Calculations on an added C atom (bonded to 3 C at 1.48 to 1.56 Å; 1.0 Å into the 4H-SiC from the interface) at interstitial C (charge -1; spin moment 1 μB; 0.9 Å into the 4H-SiC from the interface) in a stack of SiO2 on 4H-SiC(1-100) with HSE06 ΔSCF (remark: atoms' shifts narrowly missed their lab check; one small model of the interface; the mean of any spin-split line; includes a wider rearrangement of the stack; atoms move off their sites; includes a move of the unpaired electrons, which photoemission may not show) yield a C 1s XPS chemical shift from the mean binding energy in the defect-free 4H-SiC interior of 0.66 eV.
With DD-PBE0 on HSE06 geometries, we obtain for Hg on Si's site in beta-Si3N4 (P63/m) (charge +1, spin 3/2, about C1 symmetry, nucleus: Si with 4 N at 1.71 to 1.74 Å, 3.66 Å from the atom with the most spin) (remark: the ground state is unsure) an atomic spin population (Voronoi partitioning) of 0.002 electrons.
Calculations on hcp Ru, (101̄1)[12̄10] symmetric tilt GB (uniaxial strain along the GB normal at 0 K with no lateral strain, 28-site bicrystal supercell, shortest dimension 2.7 Å, 14 Å between GBs, E_cut = 450 eV, zero strain at the clean bicrystal length, positive in tension) with RPBE yield a σ_n at ε = 0% of -0.1 GPa, a σ_n at ε = 3% of 14.0 GPa, a σ_n at ε = 6% of 24.5 GPa, a σ_n at ε = 9% of 31.6 GPa, a σ_n at ε = 12% of 34.7 GPa and a σ_n at ε = 13.5% of 35.6 GPa.
Calculations on a Ga atom (bonded to 4 O at 1.81 to 1.87 Å) (the higher in coupling of 2 such) in amorphous In-Ga-Zn oxide (In:Ga:Zn = 2:3:1) (defect-free, quenched sample 4) with r2SCAN (remark: such values missed their lab check; a learned potential made the glass) yield a NQCC C_Q for Ga-71 of 19.6 MHz and a quadrupole asymmetry parameter η of 0.44.